Calculated properties

At the r2SCAN+rVV10 level, the (110) surface of FeCoNi3 (space group I4mm) (6.9 Å film) shows a DOS within ~0.2 eV of EF of 0.929 states/eV per atom, an electron spin polarization in an energy window around EF of -65.73 % and a maximum spin magnetic moment on a single atom of 3.240 Bohr magnetons. At the DFT-PBEsol level, an Al₅CuPtSr(010) slab (space group Imm2) (t_film = 7.3 Å) (remark: doubtful) shows a DOS within ~0.2 eV of EF of 0.584 states/eV per atom. At the DFT (r2SCAN) level, CuPd₂Fe (space group I4/mmm) shows a DOS within ~0.2 eV of EF of 0.406 states/eV per atom, an average vF of 5.335 10⁵ m/s, an electron spin polarization in an energy window around EF of -47.04 % and a maximum spin magnetic moment on a single atom of 3.422 Bohr magnetons. At the DFT (r2SCAN) level, an Au₂Co₃Ta₂(0001) slab (space group R3̄m) (t_film = 6.6 Å) shows a DOS within ~0.2 eV of EF of 0.524 states/eV per atom, an electron spin polarization in an energy window around EF of -26.34 % and a maximum spin magnetic moment on a single atom of 1.840 Bohr magnetons. According to mBEEF, a PtRhGe₂(010) slab (space group Pmn2₁) (t_film = 11.1 Å) has a DOS within ~0.2 eV of EF of 0.532 states/eV per atom. At the DFT-PBEsol level, a (101̄0) slab of Ni₃Ti₃GeSi₂ (~10 Å thick, indexed on the ordered crystal's axes, outermost Si replaced by Pb) shows a DOS within ~0.2 eV of EF of 0.840 states/eV per atom. At the HISS level, the (100) surface of YCu4Zn2 (space group I4/mmm) (12.7 Å film) shows a DOS within ~0.2 eV of EF of 0.284 states/eV per atom. At the HISS level, a Ga₂MoNb₂(100) slab (space group P4/mbm) (t_film = 13.5 Å) shows a DOS within ~0.2 eV of EF of 0.408 states/eV per atom. According to DFT-PBEsol, the (100) surface of AuAgIn (space group P4/nmm) (8.9 Å film) (remark: doubtful) has a DOS within ~0.2 eV of EF of 0.314 states/eV per atom. According to DFT-PBEsol, an Al₂Ni₃PdHf₂(112̄0) slab (space group P3m1) (t_film = 6.1 Å) has a DOS within ~0.2 eV of EF of 0.877 states/eV per atom. According to DFT-PBEsol, the (010) surface of TiW2NbO8 (space group Cmm2) (3.4 Å film) has a DOS within ~0.2 eV of EF of 0.658 states/eV per atom. At the r2SCAN+SOC level, a ZnIr₃Ru₂(110) slab (space group P4/mmm) (t_film = 7.6 Å) shows a DOS within ~0.2 eV of EF of 1.063 states/eV per atom. According to r2SCAN+SOC, a WZr₂Ge₂(100) slab (space group P4/mbm) (t_film = 10.2 Å) has a DOS within ~0.2 eV of EF of 0.679 states/eV per atom. According to r2SCAN+rVV10, the (001) surface of Ni2GaP (space group P21/c) (7.8 Å film) has a DOS within ~0.2 eV of EF of 0.512 states/eV per atom. According to DFT-PBEsol, the (10-10) surface of MnAl6Si2 (space group P-62m) (17.7 Å film) has a DOS within ~0.2 eV of EF of 0.416 states/eV per atom. According to hybrid DFT (HSE06), a BiAu₂Mg(110) slab (space group P4/mmm) (t_film = 9.7 Å) has a DOS within ~0.2 eV of EF of 0.267 states/eV per atom. At the r2SCAN+SOC level, a Mo₈Ta(110) slab (space group I4/mmm) (t_film = 20.0 Å) shows a DOS within ~0.2 eV of EF of 0.630 states/eV per atom. At the DFT-PBEsol level, a VMgN₂(112̄0) slab (space group R3̄m) (t_film = 8.7 Å) shows a DOS within ~0.2 eV of EF of 0.440 states/eV per atom, an electron spin polarization in an energy window around EF of 35.83 % and a maximum spin magnetic moment on a single atom of 0.471 Bohr magnetons. According to r2SCAN+rVV10, YTi2Co3 (space group P4/mmm) has a DOS within ~0.2 eV of EF of 0.761 states/eV per atom. According to EV93, an Ag₆Au₂Mn(001) slab (space group C2/m) (t_film = 18.1 Å) (remark: doubtful) has a DOS within ~0.2 eV of EF of 0.340 states/eV per atom. According to r2SCAN+SOC, the (110) surface of HfTi2C3 (space group I4/mmm) (13.3 Å film) has a DOS within ~0.2 eV of EF of 0.137 states/eV per atom. At the hybrid DFT (HSE06) level, the (010) surface of La6Co2N (space group C2/m) (3.8 Å film) shows a DOS within ~0.2 eV of EF of 0.827 states/eV per atom. At the r2SCAN+SOC level, IrGe₂ (space group Fm3̄m) shows a DOS within ~0.2 eV of EF of 0.425 states/eV per atom and an average vF of 6.417 10⁵ m/s. At the DFT-PBEsol level, a (100) slab of lanthanum cobalt oxyphosphide (~10 Å thick, outermost La replaced by Lu) (remark: doubtful) shows a DOS within ~0.2 eV of EF of 0.308 states/eV per atom.